## hydroxylated wurtzite ZnO(0001), with 5.6 bridging OH per nm², ordered monolayer of the aminosilane C8H21NSi (O-H* + R-SiMe2(NMe2) → O-SiMe2R* + HNMe2, R = butyl), packing density 2.22 molecules/nm², 2 per supercell
rev-vdW-DF2 results
remark: this kind of calculation missed its lab check; the polar slab has an unscreened field
monolayer thickness (top atom of the uncoated surface to top atom of the molecules, excluding H): 4.7 angstrom

## Al3 N4 Y1 (Cm, monoclinic), aluminum-site erbium, alloy with ordered site occupancy, 2a crystallographic site with 4 adjacent nitrogen atoms, 1.96 Å away on average, μi set to the energy per atom of each pure element
rev-vdW-DF2 with HSE06 band edges results
remark: the guest's 4f shell is frozen; not checked against measurements
formation energy with the Fermi level at midgap: -0.15 eV
thermodynamically stable charge state at EF = E_VBM + Eg/2: 0.00 e

## one Sn adatom on Cl/Si(100)-(2×1) with Cl–Si–Si–Cl dimers
transition-state theory on r2SCAN+rVV10 results
remark: this method missed its lab check on barriers; the adatom is metastable, as it's lower once it enters or rearranges the surface; may depend on the cell and k-mesh
hopping rate per path in the second easiest direction at 25 °C: 0.33 s⁻¹
hopping rate per path in the second easiest direction at 100 °C: 120 s⁻¹
hopping rate per path in the second easiest direction at 250 °C: 94000 s⁻¹
hopping rate per path in the second easiest direction at 400 °C: 3.9e+06 s⁻¹

## amorphous In-Ga-Zn oxide (In:Ga:Zn = 4:1:1), In atom (with a share of the trapped electrons; neighbours O at 2.10, 2.14 and 2.15 Å; nearest metal Zn at 2.63 Å; 2.47 Å from the defect) at interstitial H (charge -1; as a hydroxyl; nearest metals Zn at 2.4 Å, In at 2.5 Å, Zn at 2.7 Å, In at 2.8 Å and In at 3.0 Å)
LAK on r2SCAN geometries results
remark: such values missed their lab check, which had only other elements; a learned potential made the glass; it may ionize in a larger cell; metals trap two of the electrons, and in HSE06 such forms are almost never as stable as charge +1
¹¹⁵In C_Q: -345 MHz
EFG tensor asymmetry: 0.32

## zinc-blende aluminum arsenide, arsenic-site oxygen adjacent to a vacant aluminum site, ground-state configuration in each charge state
HSE06 results
remark: not checked against measurements
ε(-1/-2) − E_VBM at ΔV/V = -1.5% (hydrostatic): 1.048 eV
ε(-1/-2) − E_VBM at ΔV/V = +1.5% (hydrostatic): 1.069 eV
charge transition level ε(-1/-2) relative to the VBM at +2% biaxial strain in the (001) plane, most favorable defect orientation: 0.998 eV
defect level E(-1/-2) − Ev in the most stable orientation, uniaxially stressed along [110] to -1% strain: 1.030 eV
defect level E(-1/-2) − Ev in the most stable orientation, uniaxially stressed along [110] to +1% strain: 1.043 eV

## aminated (001) surface of monoclinic HfO2 with 3.8 bridging NH2 and 3.8 bridging OH groups per nm², surface Hf atom (bonded to 5 O and N, and to F of the adsorbate; 1.2 Å below the adsorbate-free surface's top heavy atom; one of 2 alike) beside reacted MoF6 (split into F5Mo (on O) and F (on Hf)), areal coverage of 0.95 per square nanometer
r2SCAN on r2SCAN+rVV10 geometries results
remark: the surface is metastable, as it has a lower form; other products may be lower
Bader atomic charge q(Hf) in the electronic ground state: 2.63 e
QTAIM charge of Hf in the presence of the core hole, including the hole's charge: 2.79 e
spread of initial-state Hf 4f7/2 binding-energy shifts over like sites (maximum minus minimum): 0.20 eV

## one Mn adatom on the W(110) surface biaxially compressed by 1.5%
r2SCAN+rVV10 results
remark: this method missed its lab check on metal adatoms
Ead, free-atom reference (negative for exothermic adsorption): -3.529 eV

## β-Si3N4(0001) with 6.0 NH2 and 6.0 NH per nm², reaction N-SiH2(NH2)* + NH3 → N-SiH(NH2)2* + H2 (co-reactant's ligand exchange; following N-H* + SiH2(NEt2)2 → N-SiH2(NEt2)* + HNEt2 and then N-SiH2(NEt2)* + NH3 → N-SiH2(NH2)* + HNEt2; the grafted Si is bonded to one NH of the surface), 1.50 nm² cell
rev-vdW-DF2//r2SCAN+rVV10 results
remark: not checked against measurements
adsorption energy E_ads of the reactant (negative = exothermic): -0.38 eV
overall reaction energy ΔE (isolated reactants → isolated products): -0.49 eV
energy of reaction ΔEr at the most favourable site studied (reactants and products both separated): -0.55 eV
reaction energy from isolated reactants to adsorbed products (before desorption): -0.56 eV
ΔE_des (gaseous product): 0.06 eV